Simulation summary

Ba₂LaReO₆ (Fm3̄m, cubic) | DFT-r2SCAN | modulus of the Re atomic spin moment with SO coupling: 0.87 Bohr magnetons | net μ_spin (SOC): 1.94 μB per formula unit
Sr₂Pb₂YCu₃O₈ (Pmna, orthorhombic) | r2SCAN+U | mean Sr Bader volume: 16.6 Å3 | mean Pb Bader volume: 22.4 Å3 | mean Y Bader volume: 11.8 Å3 | mean Cu Bader volume: 11.4 Å3 | mean O Bader volume: 13.3 Å3
Pd₅AgAs (P4/mmm, tetragonal) | DFT-r2SCAN | plasma frequency ω_p: 3.61 eV | v_F,rms: 4.75 ×10⁵ m/s | interconnect figure of merit ρλ: 18.7 ×10⁻¹⁶ Ω m² | lowest plasma frequency ω_p: 3.56 eV | Drude plasma energy (maximum over directions): 3.72 eV | ρ × λ (best axis): 16.3 ×10⁻¹⁶ Ω m²
Y₃CuO (Cmcm, orthorhombic) | DFT-r2SCAN | zz component of the Cu electric-field-gradient tensor in its principal axis system: 4.34 ×10²¹ V/m² | Cu-site field-gradient asymmetry parameter: 0.59 | magnitude of the Cu quadrupole coupling constant: 23.1 MHz | highest Cu NQR frequency: 12.2 MHz | zz component of the O electric-field-gradient tensor in its principal axis system: -0.60 ×10²¹ V/m² | O-site field-gradient asymmetry parameter: 0.71